Simulation summary

Within r2SCAN+rVV10, H/Mo(110) with 21.5 H atoms nm⁻² adsorbed on the originally clean surface (0.84 nm² cell) (remark: from a provisional projection) is found to have a mean ICOHP of the intact back bonds to Mo before the modification (surface Mo bonded to 4 H of the added atoms) of -2.27 eV and a mean ICOHP of the intact back bonds to Mo after the modification (surface Mo bonded to 4 H of the added atoms) of -1.84 eV.
Within r2SCAN+rVV10, an O-decorated MoS2 single layer, 2.9 O adatoms per nm² (1.40 nm² cell) (remark: from a provisional projection; this coverage is unstable against its neighbours, or a lower structure was missed) is found to have a mean ICOHP of the intact back bonds to Mo before the modification (surface S bonded to 1 O of the added atoms) of -3.46 eV and a mean ICOHP of the intact back bonds to Mo after the modification (surface S bonded to 1 O of the added atoms) of -3.53 eV.